Computed values

[HSE06 hybrid DFT] extra Cl atom at an interstitial site near the amorphous HfO2/amorphous In3GaZn2O8 interface, 0.3 Å into the amorphous In3GaZn2O8 from interface 2, bonded to 1 O + 1 Zn at charge +1, bonded to 2 Hf + 1 Zn at charge -1 (remark: one site in one model; the glass itself may hold the carrier; includes a wider rearrangement of the stack; the defect moves or rebonds away from this site; not converged with the cell's size; this method missed its lab check): trap energy ET − EV for the +1/-1 transition, with respect to the a-In3GaZn2O8 valence band = 1.50 eV, CTL (+1/-1) depth below the a-In3GaZn2O8 CBM = 0.77 eV, trap energy ET − EV for the +1/-1 transition, with respect to the a-HfO2 valence band = 1.47 eV, CTL (+1/-1) depth below the a-HfO2 CBM = 4.08 eV